CuMnO(SO4) (space group C2/m, No. 12); r²SCAN; volume: 12.9 Å³/atom
NiO(OH) (space group Cmc21); r²SCAN (remark: the magnetic order is undecided); net magnetic moment: 0.00 μB/atom
NaReO3 (space group P21/c, No. 14); r²SCAN; formation energy: -1.82 eV/atom
Zr15O2 (space group P-3, No. 147); GGA-PBEsol; volume: 20.1 Å³/atom
NaCuZrS3 (space group Cmcm, No. 63); r²SCAN; density: 3.87 g/cm³; energy above competing phases: -17 meV/atom; cohesive energy: 4.67 eV/atom
ZrOTe (space group P213, No. 198); r²SCAN+rVV10; formation energy: -2.23 eV/atom
Si7B6O23 (space group R3, No. 146); r²SCAN; formation energy: -2.79 eV/atom
Cs3NiO2(O2)2 (space group C2/m, No. 12); r²SCAN+U; largest atomic moment: 0.78 μB; magnetisation: 0.00 T; lead of parallel spins over the best other order: -4 meV per magnetic atom
LuY2P3 (space group P-3m1); GGA-PBE; density: 5.55 g/cm³; energy above competing phases: 2 meV/atom; cohesive energy: 5.47 eV/atom; states at Fermi level: 0.10 per eV per atom
EuIrSnGe (space group Cmc21); r²SCAN; density: 10.19 g/cm³; energy above competing phases: 74 meV/atom; cohesive energy: 4.75 eV/atom; states at Fermi level: 0.54 per eV per atom
Na8Li25F33 (space group P-3m1, No. 164); r²SCAN+rVV10; density: 2.81 g/cm³; energy above competing phases: 31 meV/atom; cohesive energy: 4.31 eV/atom
Be5BCN3 (space group P-6m2, No. 187); HSE; calculated band gap: 2.50 eV
Mg3(SO4)2(TeO3) (space group P1); r²SCAN; formation energy: -2.00 eV/atom
CsTlPb2F6 (space group R3); HSE; calculated least direct gap: 5.44 eV
TbCuZn (space group Imm2, No. 44); r²SCAN (remark: 4f levels left out); calculated band gap: 0.00 eV
BaBiTeS2 (space group C2, No. 5); a learned potential, harmonic, on a structure that the potential relaxed and DFT didn't; lowest optical phonon at Γ (negative if imaginary) by a learned potential: 22 cm⁻¹; highest phonon at Γ without the LO shift by a learned potential: 422 cm⁻¹; lowest phonon among the waves that double the cell (negative if imaginary) by a learned potential: 10 cm⁻¹; most imaginary phonon (negative, or 0 if there is none) by a learned potential: 0 cm⁻¹; top of the phonon spectrum by a learned potential: 431 cm⁻¹; mean phonon frequency by a learned potential: 132 cm⁻¹